At the DFT (r2SCAN) level, a Ga atom (neighbours O at 1.81, 1.83 and 1.83 Å; nearest metal Zn at 2.54 Å; 2.81 Å from the defect) with the most spin in its sphere at an O vacancy holding one H (charge 0; as H on metal; the missing O was bonded to 1 Ga and 2 Zn; nearest metals Zn at 1.9 Å, Ga at 1.9 Å, Zn at 2.2 Å, Ga at 2.8 Å and Zn at 2.9 Å) in a-InGaZnO4 (remark: a learned potential made the glass; the structure isn't a minimum in HSE06; this form is never the stable one in HSE06) shows a N_s↑ − N_s↓ in the atom's PAW sphere of 0.047 electrons, an on-site p spin magnetisation within the PAW radius of 0.091 electrons and a d-projected spin population within the atomic PAW sphere of 0.020 electrons.
According to rev-vdW-DF2//r2SCAN+rVV10, the reaction O-[C6H15Si]* + HfCp(NMe2)3 → O-Hf(C5H5)(NMe2)2* + [C6H15Si]NMe2 (HfCp(NMe2)3 = (cyclopentadienyl)tris(dimethylamido)hafnium) at a full inhibitor layer of butyl(dimethylamino)dimethylsilane (bound by SiMe2(nBu)(NMe2) + H* → SiC6H15* + C2H7N; 2.1 per nm²) on a-SiO2 (4.1 OH/nm²) (1.45 nm² supercell) (remark: not checked against measurements; a spectator ligand has slipped on or left its metal; one patch of a glass that a learned potential made; the slab has a lower form) has an adsorbed-product state energy with respect to the isolated reactants of 1.94 eV.
According to RPBE//r2SCAN+rVV10, the reaction Hf(NMe2)2* + F* + HNMe2(g) → Hf(NMe2)3* + HF(g) at a top Hf atom (originally bonded to 5 F and 1 O) on amorphous HfO2 surface with an F coverage of 6.7 nm⁻² (1.19 nm² surface cell) (remark: not checked against measurements; one patch of a glass that a learned potential made; the surface is metastable, as it has a lower form) has a reaction energy of the ligand's uptake of 1.76 eV.
At the r2SCAN+rVV10 level, a full inhibitor layer of methanethiol (bound by MeSH → CH3S* + ½ H2) on bare Ru(0001) surface (1.57 nm² periodic slab, molecular surface concentration 6.3 nm⁻²) shows a largest gap diameter with the least tightly bound molecule missing of 2.1 angstrom, a fractional surface coverage by the molecules' van der Waals spheres of 0.89, a maximum gap diameter, d_max of 1.0 angstrom and a mean height of the topmost atoms of the molecules above the surface of 4.0 angstrom.